DFT results

When YTlSe2 [P63/mmc] (+2% biaxial strain in the (0001) plane) is calculated with DFT-PBEsol (remark: without LO-TO splitting), the top zone-centre optical mode is 215 cm⁻¹.
We ran RPA@PBEsol on TaZr2 [P6/mmm] (remark: doubtful: it includes the strain energy of another functional's geometry) and found that its formation energy per atom is 0.2 eV/atom.
We ran BEEF-vdW on CaLaCu [Cmcm] and found that its cell volume per atom is 31 Å³/atom.
We ran PBE0 on NaICl2 [C2/c] (+2% biaxial strain in the (001) plane, other dimensions held) and found that its calculated lowest direct bandgap is 3.454 eV, its E_strain is 2.138 meV atom⁻¹ and its average in-plane stress (tensile positive) is 0.501 GPa.
We ran DFT-r2SCAN on Al2TeSe4 [I4/m] and found that its hole eff. mass (directional harmonic avg.) is 0.951 m_e.
We ran r2SCAN+D3(BJ)-ATM on Sc2InAlGa2N6 [Pm] and found that its cell volume per atom is 10 Å³/atom.
We ran HSEsol on TiPdAu [I4mm] (-1.5% biaxial strain in the (110) plane, other dimensions held) and found that its N(E) within ~0.2 eV of E_F is 0.321 states/eV per atom, its average band velocity magnitude at E_F is 5.395 10⁵ m/s, its E_strain is 11.02 meV atom⁻¹ and its average in-plane stress (tensile positive) is -7.986 GPa.
We ran DFT-HSE06 on Ga3AlAsSbP2 [Pmm2] and found that its maximum zone-centre phonon frequency ω_max of the modelled cell is 406.7 cm⁻¹ and its mixing enthalpy with respect to Pmm2 Ga3AlAsSb3 and Pmm2 Ga3AlAsP3 is 30.20 meV atom⁻¹.
We ran DFT-r2SCAN on Ca3Pb6BiSb2 [C2/m] and found that its cell volume per atom is 30 Å³/atom.
When MgZrO3 [R-3c] is calculated with DFT-PBEsol, the incompressibility is 181 GPa.
When CoPt2Cu [P4/mmm] is calculated with DFT-PBEsol, the formation energy per atom is -0.1 eV/atom.
We ran PET-OMAD-S (machine-learned potential) on Pd5Ag3 [Cmmm] (-0.8% uniaxial strain along [010]) (remark: without LO-TO splitting) and found that its top zone-centre optical mode is 210 cm⁻¹.